Simulation summary

| Crystal | Space group | Functional | E_mix (ref. SnS₂ and SnSe₂, both Fd3̄m) [meV atom⁻¹] |
|---|---|---|---|
| Sn4Se5S3 | Cm | hybrid DFT (HSE06) | 5.006 |
| ordered SnSe₁.₇₅S₀.₂₅ | R3m | DFT (r2SCAN) | 2.721 |